{"compound": "orthorhombic Rh₅Re₃", "space_group": "Pmm2, no. 25", "method": "DFT (LDA)", "enthalpy of formation [eV/atom]": -0.11}
{"compound": "tetragonal IrRe₃", "space_group": "I4/mmm, no. 139", "system": "+2% biaxial strain in the (001) plane", "method": "MS2", "DOS near EF (about ±0.2 eV) [states/eV per atom]": 0.806, "mean Fermi velocity ⟨vF⟩ [10⁵ m/s]": 5.367}